DFT results

Task: estimate the PBEsol result for LiLuS₂ (I4₁/amd).
Answer: volume 18.8 Å³ per atom

Task: estimate the PET-OMAD-S+D3(BJ) (machine-learned potential) result for the (112̄0) surface plane of As₂Be₂LiNa (P3̄m1) (3.8-Å-thick slab).
Answer: surface energy 0.84 J/m²

Q: What does mBEEF give for the (010) surface plane of Na₂Se₃Zr (C2/m) (6.0-Å-thick slab)?
A: The ionization energy is 5.87 eV.

Q: What does PBEsol give for CsKPtTe2 (Imm2)?
A: The volume is 34.8 Å³ per atom.

Task: estimate the BEEF-vdW result for substitutional Mn on the Sn site in ilmenite zinc metastannate (site fraction 1/8).
Answer: net spin moment of the cell 3 μB and largest spin moment on one atom 2.738 μB

Q: What does LDA give for a 2D slab of BiSb₃SeTe₅ (Cm) (2 layers thick)?
A: The calculated smallest direct gap is 0.446 eV.

Task: estimate the r2SCAN+SOC result for I substituting for Te in MoCu3Te4 (P-43m) (1 in 16) (remark: doubtful: it includes the strain energy of another functional's geometry).
Answer: substitution energy 0.75 eV

Q: What does HSEsol give for the (112̄0) surface plane of In₂LaMgPd₄ (R3̄m) (11.3-Å-thick slab) (remark: doubtful: it includes the strain energy of another functional's geometry)?
A: The surface energy is 1.19 J/m².